Calculated properties

| formula | case | theory | remark | result |
|---|---|---|---|---|
| interstitial O in amorphous In-Ga-Zn oxide (In:Ga:Zn = 3:1:1) | at a site where it rests at charge 0 as a peroxide ion, with O bonded to Ga at 1.89 Å, In at 2.23 Å, and O bonded to Zn at 2.03 Å, In at 2.24 Å | r²SCAN | a learned potential made the glass; not checked against measurements, and a related check on crystals missed; a single hole may be bound too weakly; one site in one model | defect correlation energy U_eff -0.91 eV |
| substitutional N at the O site in a-InGaZnO with In:Ga:Zn = 5:1:3 | at an O site originally bonded to Ga at 1.88 Å, In at 2.16 Å, In at 2.18 Å, In at 2.23 Å | r²SCAN | a learned potential made the glass; not checked against measurements, and a related check on crystals missed; a single hole may be bound too weakly; one site in one model | defect correlation energy U_eff 0.30 eV |
| N_O in low-density a-InGaZnO$_4$ (5.24 g/cm³) | at an O site originally bonded to Ga at 1.82 Å, Zn at 1.90 Å, In at 2.11 Å | r²SCAN | a learned potential made the glass; not checked against measurements, and a related check on crystals missed; a single hole may be bound too weakly; one site in one model; includes a lasting rearrangement of the glass | defect correlation energy U_eff 0.89 eV |
| near-interface N vacancy in Al$_2$O$_3$/GaN(0001) | 3.5 Å into the GaN from interface 2, the N face, (000-1), of GaN against Al2O3, at a site bonded to 4 Ga | HISS | one site in one model; the same calculation in HSE06 missed its lab check | spacing of the (q/q−1) and (q+1/q) charge transition levels, U_eff = ε(q/q−1) − ε(q+1/q), at q = +1 2.59 eV; spacing of the (q/q−1) and (q+1/q) charge transition levels, U_eff = ε(q/q−1) − ε(q+1/q), at q = 0 -0.06 eV |
| self-trapped-hole peroxide state (q = +2) in a-In-Ga-Zn-O with In:Ga:Zn = 4:2:3 | on atoms within a few Å of an O site at the top of the valence band, originally bonded to In at 2.10 Å, In at 2.11 Å, In at 2.17 Å, Zn at 2.34 Å | HISS | a learned potential made the glass; not checked against measurements, and a related check on crystals missed; a single hole may be bound too weakly; one site in one model | defect correlation energy U_eff -0.43 eV |
| substitutional N at the O site in a-InGaZnO with In:Ga:Zn = 10:1:1 | at an O site originally bonded to Zn at 2.03 Å, In at 2.13 Å, In at 2.16 Å, In at 2.37 Å | DD-PBE0 | a learned potential made the glass; not checked against measurements, and a related check on crystals missed; a single hole may be bound too weakly; one site in one model; includes a lasting rearrangement of the glass | defect correlation energy U_eff -0.42 eV |
| single N-for-O substitution in amorphous-phase Ga$_2$O$_3$ | at an O site originally bonded to Ga at 1.86 Å, Ga at 1.90 Å, Ga at 1.92 Å | HISS | a learned potential made the glass; not checked against measurements, and a related check on crystals missed; a single hole may be bound too weakly; one site in one model | defect correlation energy U_eff -0.07 eV |
| N vacancy near the interface of Si$_3$N$_4$ on polar Al$_{0.25}$Ga$_{0.75}$N surfaces | 3.4 Å into the amorphous Si3N4 from interface 1, the metal face, (0001), of Al0.25Ga0.75N against Si3N4, at a site bonded to 3 Si | r²SCAN | one site in one model; includes a wider rearrangement of the stack; the same calculation in HSE06 missed its lab check | spacing of the (q/q−1) and (q+1/q) charge transition levels, U_eff = ε(q/q−1) − ε(q+1/q), at q = 0 0.20 eV |
| nitrogen vacancy near the Si$_3$N$_4$/Si(001) interface | 2.1 Å into the amorphous Si3N4 from interface 1, at a site bonded to 3 Si | r²SCAN | one site in one model; the same calculation in HSE06 missed its lab check | spacing of the (q/q−1) and (q+1/q) charge transition levels, U_eff = ε(q/q−1) − ε(q+1/q), at q = 0 0.67 eV |
| interstitial carbon near the interfaces of SiO$_2$ on the polar basal faces of 4H-SiC | 2.2 Å into the amorphous SiO2 from interface 2, the C face, (000-1), of 4H-SiC against SiO2, bonded to 2 O + 1 Si at charge +2, bonded to 1 O + 2 Si at charge -2 | TASK | one site in one model; includes a wider rearrangement of the stack; the same calculation in HSE06 missed its lab check | spacing of the (q/q−1) and (q+1/q) charge transition levels, U_eff = ε(q/q−1) − ε(q+1/q), at q = +1 0.58 eV; spacing of the (q/q−1) and (q+1/q) charge transition levels, U_eff = ε(q/q−1) − ε(q+1/q), at q = 0 2.65 eV; spacing of the (q/q−1) and (q+1/q) charge transition levels, U_eff = ε(q/q−1) − ε(q+1/q), at q = -1 0.59 eV |
| a Si vacancy near the interface of Si4O5N2 on Si(001) | 8.9 Å into the Si from interface 2, at a site bonded to 4 Si | TASK | one site in one model; a nearby site is lower; a lower state of another sort isn't counted; the defect moves or rebonds away from this site; a broken-symmetry spin state; the same calculation in HSE06 missed its lab check | spacing of the (q/q−1) and (q+1/q) charge transition levels, U_eff = ε(q/q−1) − ε(q+1/q), at q = -1 0.28 eV |
| H interstitial at the interface of coherently strained Si$_{0.75}$Ge$_{0.25}$ on Si(001) | 4.1 Å into the Si from interface 1, bonded to 2 Si at charge +1, bonded to 1 Si at charge -1 | TASK | one site in one model; its depth differs with its charge; the same calculation in HSE06 missed its lab check | spacing of the (q/q−1) and (q+1/q) charge transition levels, U_eff = ε(q/q−1) − ε(q+1/q), at q = 0 -0.14 eV |
| an O vacancy near the interface of HfO2/SiO2 on Si(110) | 0.6 Å into the amorphous SiO2 from interface 2, the first interface of SiO2 with HfO2, at a site bonded to 2 Hf + 1 Si | HISS | one site in one model; not converged with the cell's size; the same calculation in HSE06 missed its lab check | spacing of the (q/q−1) and (q+1/q) charge transition levels, U_eff = ε(q/q−1) − ε(q+1/q), at q = +1 -0.75 eV |
| N_O in amorphous In-Zn oxide (In:Zn = 1:2) | at an O site originally bonded to Zn at 1.86 Å, Zn at 1.90 Å, Zn at 1.90 Å | HISS | a learned potential made the glass; not checked against measurements, and a related check on crystals missed; a single hole may be bound too weakly; one site in one model | defect correlation energy U_eff 0.55 eV |
| interstitial O in a non-crystalline In-Ga-Zn mixed oxide (In:Ga:Zn = 4:1:1 by moles of metal) | at a site where it rests at charge 0 as a peroxide ion, with O bonded to Ga at 1.89 Å, In at 2.26 Å, and O bonded to Zn at 1.98 Å, In at 2.21 Å, Ga at 2.21 Å | DD-PBE0 | a learned potential made the glass; not checked against measurements, and a related check on crystals missed; a single hole may be bound too weakly; one site in one model; includes a lasting rearrangement of the glass | defect correlation energy U_eff 0.20 eV |
| interstitial O in amorphous In-Ga-O with an In/Ga atomic ratio of 3/1 | at a site where it rests at charge 0 as a peroxide ion, with O bonded to In at 2.13 Å, In at 2.32 Å, In at 2.38 Å, and O bonded to In at 2.14 Å, In at 2.15 Å | HSE06 (relaxed in HSE06) | a learned potential made the glass; not checked against measurements, and a related check on crystals missed; one site in one model; includes a lasting rearrangement of the glass | defect correlation energy U_eff -0.45 eV |
| self-trapped holes (a peroxide at charge +2) in amorphous In-Ga-Zn oxide (In:Ga:Zn = 1:4:1) | on atoms within a few Å of an O site at the top of the valence band, originally bonded to Ga at 1.80 Å, In at 2.07 Å, Zn at 2.09 Å | HISS | a learned potential made the glass; not checked against measurements, and a related check on crystals missed; a single hole may be bound too weakly; one site in one model; includes a lasting rearrangement of the glass | defect correlation energy U_eff -1.87 eV |
| V_O near the a-Al$_2$O$_3$/a-InGaZnO$_4$ interface | 1.2 Å into the amorphous Al2O3 from interface 1, at a site bonded to 2 Al + 1 Ga | r²SCAN | one site in one model; includes a wider rearrangement of the stack; not converged with the cell's size; a lower structure may be missing; the same calculation in HSE06 missed its lab check | spacing of the (q/q−1) and (q+1/q) charge transition levels, U_eff = ε(q/q−1) − ε(q+1/q), at q = +1 -1.57 eV |
| interstitial H near the interface of Al2O3 on 4H-SiC(0001) | 5.2 Å into the 4H-SiC from interface 1, the Si face, (0001), of 4H-SiC against Al2O3, bonded to 1 C + 1 Si at charge +1, bonded to 4 Si at charge -1 | TASK | one site in one model; the same calculation in HSE06 missed its lab check | spacing of the (q/q−1) and (q+1/q) charge transition levels, U_eff = ε(q/q−1) − ε(q+1/q), at q = 0 -1.50 eV |
| vacant O site near the interface of SiO$_2$ on Si$_3$N$_4$ | 0.2 Å into the amorphous Si3N4 from interface 1, at a site bonded to 2 Si | HISS | one site in one model; the carrier is trapped on other atoms nearby; the defect moves or rebonds away from this site; the same calculation in HSE06 missed its lab check | spacing of the (q/q−1) and (q+1/q) charge transition levels, U_eff = ε(q/q−1) − ε(q+1/q), at q = 0 4.47 eV |
| interstitial O in a non-crystalline In-Ga-Zn mixed oxide (In:Ga:Zn = 1:1:2 by moles of metal) | at a site where it rests at charge 0 as a peroxide ion, with O bonded to Ga at 1.94 Å, Zn at 1.98 Å, Zn at 2.24 Å, and O bonded to Zn at 2.09 Å, Zn at 2.22 Å | HSE06 | a learned potential made the glass; not checked against measurements, and a related check on crystals missed; a single hole may be bound too weakly; one site in one model | defect correlation energy U_eff -0.83 eV |
| interstitial H near the interface of Al2O3 on As-terminated In0.5Ga0.5As(001) | 9.2 Å into the In0.5Ga0.5As from interface 1, the upper As-terminated (001) face of In0.5Ga0.5As against Al2O3, bonded to 1 As + 1 In at charge +1, bonded to 1 Ga at charge -1 | TASK | one site in one model; its depth differs with its charge; the same calculation in HSE06 missed its lab check | spacing of the (q/q−1) and (q+1/q) charge transition levels, U_eff = ε(q/q−1) − ε(q+1/q), at q = 0 -0.94 eV |
| self-trapped holes (peroxide, charge state +2) in amorphous In-Ga-O (In:Ga = 1:5) | on atoms within a few Å of an O site at the top of the valence band, originally bonded to Ga at 1.82 Å, Ga at 2.07 Å, In at 2.08 Å | HSE06 | a learned potential made the glass; not checked against measurements, and a related check on crystals missed; a single hole may be bound too weakly; one site in one model; a lower form of another sort isn't counted | defect correlation energy U_eff -0.18 eV |
| interstitial O in amorphous In-Ga-O with an In/Ga atomic ratio of 2/1 | at a site where it rests at charge 0 as a peroxide ion, with O bonded to In at 2.14 Å, In at 2.15 Å, and O bonded to In at 2.27 Å, In at 2.28 Å, In at 2.63 Å | r²SCAN | a learned potential made the glass; not checked against measurements, and a related check on crystals missed; a single hole may be bound too weakly; one site in one model; includes a lasting rearrangement of the glass; a lower form of another sort isn't counted | defect correlation energy U_eff -0.93 eV |
| (O$_2$)_i in amorphous In–Ga–Zn–O (In:Ga:Zn = 1:1:4) | mean over sites beside voids | HSE06 (relaxed in HSE06) | a learned potential made the glass; not checked against measurements, and a related check on crystals missed | defect correlation energy U_eff 0.49 eV |
| interstitial H near the interface of SiO$_2$ on Si$_{0.75}$Ge$_{0.25}$(001) strained to Si | 5.4 Å into the amorphous SiO2 from interface 1, bonded to 1 O at charge +1, bonded to 1 Si at charge -1 | r²SCAN | one site in one model; its depth differs with its charge; the same calculation in HSE06 missed its lab check | spacing of the (q/q−1) and (q+1/q) charge transition levels, U_eff = ε(q/q−1) − ε(q+1/q), at q = 0 -0.59 eV |
| an N vacancy near the interface of SiO2 on the polar faces of GaN | 1.3 Å into the GaN from interface 1, the Ga face, (0001), of GaN against SiO2, at a site bonded to 4 Ga | HSE06 | one site in one model; the defect moves or rebonds away from this site; includes a wider rearrangement of the stack; this method missed its lab check | spacing of the (q/q−1) and (q+1/q) charge transition levels, U_eff = ε(q/q−1) − ε(q+1/q), at q = 0 0.24 eV; spacing of the (q/q−1) and (q+1/q) charge transition levels, U_eff = ε(q/q−1) − ε(q+1/q), at q = -1 1.31 eV; spacing of the (q/q−1) and (q+1/q) charge transition levels, U_eff = ε(q/q−1) − ε(q+1/q), at q = -2 -0.12 eV |
| threefold-coordinated Si atom with one dangling bond and three Si neighbours, near the interface between HfO$_2$ and Si(001) | 0.6 Å into the Si from interface 1, the upper (001) face of Si against HfO2 | HISS | one site in one model; a nearby site is lower; a lower state of another sort isn't counted; the same calculation in HSE06 failed its lab check | spacing of the (q/q−1) and (q+1/q) charge transition levels, U_eff = ε(q/q−1) − ε(q+1/q), at q = 0 1.01 eV |
| self-trapped-hole peroxide state (q = +2) in a-In-Ga-Zn-O with In:Ga:Zn = 2:1:2 | on atoms within a few Å of an O site at the top of the valence band, originally bonded to In at 2.02 Å, In at 2.08 Å, Zn at 2.14 Å | HSE06 | a learned potential made the glass; not checked against measurements, and a related check on crystals missed; a single hole may be bound too weakly; one site in one model; includes a lasting rearrangement of the glass | defect correlation energy U_eff -0.85 eV |
| N_O in amorphous In-Zn oxide (In:Zn = 1:1) | at an O site originally bonded to In at 2.10 Å, In at 2.14 Å, In at 2.17 Å, In at 2.18 Å | HSE06 | a learned potential made the glass; not checked against measurements, and a related check on crystals missed; a single hole may be bound too weakly; one site in one model | defect correlation energy U_eff -0.99 eV |
| interstitial O in a non-crystalline In-Ga-Zn mixed oxide (In:Ga:Zn = 2:3:1 by moles of metal) | at a site where it rests at charge 0 as a peroxide ion, with O bonded to Ga at 1.91 Å, In at 2.13 Å, and O bonded to Zn at 2.05 Å, In at 2.25 Å, In at 2.62 Å | r²SCAN | a learned potential made the glass; not checked against measurements, and a related check on crystals missed; a single hole may be bound too weakly; one site in one model | defect correlation energy U_eff -0.29 eV |
| an interstitial O2 molecule in amorphous Ga-Zn oxide (Ga:Zn = 1:5) | mean over sites beside voids | r²SCAN | a learned potential made the glass; not checked against measurements, and a related check on crystals missed | defect correlation energy U_eff 0.16 eV |